DFT results

## PrPt$_2$(111) (Fd$\bar{3}$m) on TaRu(110) (P4/mmm), fit 2
r2SCAN+rVV10 results
work of separation: 3.64 J/m²
shortest distance across: 2.56 Å
contact potential: -0.695 eV

## W(110) deposited on AlF$_3$(11$\bar{2}$0)
r2SCAN+rVV10 results
remark: this method failed a lab check: a work of adhesion's change between two substrates
work of separation: 0.640 J/m²
work of adhesion (at most twice the metal's surface energy): 0.638 J/m²
contact angle: 147 degrees

## TlSbTe$_2$(11$\bar{2}$0) (R$\bar{3}$m) on MoTe$_2$(0001) (P6$_3$/mmc)
r2SCAN+rVV10 results
work of separation: 0.314 J/m²
shortest distance across: 3.45 Å
interface dipole: -0.0784 eV

## CsN$_3$(112) (I4/mcm) on SnS$_2$(0001) (P$\bar{3}$m1)
r2SCAN+rVV10 results
work of separation: 0.242 J/m²
shortest distance across: 3.44 Å
interface dipole: -0.624 eV

## P63/mmc TaS2(0001) on P63/mmc MoS2(0001)
r2SCAN+rVV10 results
remark: this method failed a lab check: work of separation
work of separation: 0.418 J/m²

## PbTe(100) (Fm$\bar{3}$m) on SrO(100) (Fm$\bar{3}$m)
r2SCAN+rVV10 results
work of separation: 0.500 J/m²
shortest distance across: 2.26 Å
interface dipole: 1.09 eV

## Pnma HfSi(001) on P42/mnm ZnF2(100)
r2SCAN+rVV10 results
remark: this method failed a lab check: work of separation
work of separation: 1.41 J/m²

## PtSi(011) (Pnma) on Y$_2$O$_3$(110) (Ia$\bar{3}$)
r2SCAN+rVV10 results
remark: this method failed a lab check: work of separation
work of separation: 1.65 J/m²

## P-3m1 Ba3MgNb2O9(10-12) on I-42d CdGeAs2(101)
r2SCAN+rVV10 results
work of separation: 0.675 J/m²
shortest distance across: 2.29 Å
interface dipole: -0.414 eV

## LaCuO$_2$(01$\bar{1}$2) (R$\bar{3}$m) on YCuO$_2$(11$\bar{2}$2) (P6$_3$/mmc), fit 2
r2SCAN+rVV10 results
work of separation: 1.22 J/m²
shortest distance across: 2.18 Å
interface dipole: -1.20 eV

## Sr(001) deposited on Ta$_2$C(01$\bar{1}$1)
r2SCAN+rVV10 results
work of separation: 1.58 J/m²
work of adhesion (at most twice the metal's surface energy): 0.837 J/m²
contact angle: 0 degrees
spacing: 2.67 Å

## AuI(001) (P4$_2$/ncm) on BaSnO$_3$(110) (Pm$\bar{3}$m), fit 3
r2SCAN+rVV10 results
work of separation: 0.302 J/m²
shortest distance across: 2.87 Å
interface dipole: -0.190 eV

## Fm-3m PbS(111) on P-6m2 InSe(0001)
r2SCAN+rVV10 results
work of separation: 0.249 J/m²
shortest distance across: 3.59 Å
interface dipole: -0.460 eV

## Rb$_3$AuO(110) (Pm$\bar{3}$m) on GaAs(110) (F$\bar{4}$3m)
r2SCAN+rVV10 results
work of separation: 0.364 J/m²
shortest distance across: 3.54 Å
interface dipole: -2.52 eV

## SrF$_2$(110) (Fm$\bar{3}$m) on SnO$_2$(100) (P4$_2$/mnm)
r2SCAN+rVV10 results
work of separation: 0.671 J/m²
shortest distance across: 2.05 Å
interface dipole: -2.40 eV

## Ca$_3$Ti$_2$O$_7$(100) (Cmc2$_1$) on Ta$_3$N$_5$(110) (Cmcm), fit 2
r2SCAN+rVV10 results
work of separation: 1.38 J/m²
shortest distance across: 1.99 Å
interface dipole: -3.10 eV